crystal  symmetry  system  method  density of states within about 0.4 eV of the Fermi level [states/eV per atom]
GaAl6P3As4  P-1  neutral P-on-As antisite (next to 5 Al and 1 Ga), 28-atom cell  HSEsol  0.295